Crystal  Symmetry  System  Theory  Result
Li31Zr16N31  P3m1, #156  -  HSE06  calculated SOC-corrected band gap 1.53 eV
PaPtAl  F-43m, #216  -  r2SCAN  G-modulus 34 GPa; modulus of elasticity 95 GPa
K4Hf3Ti9N16  Pm  compare: mixture  RPBE against the same mixture relaxed again  ΔE_RPBE vs. competing-phase mixture 69 meV/atom
Y3Ni8Ge8  I4/mmm, #139  (118) surface plane, no spin  r2SCAN  workfunction 4.27 eV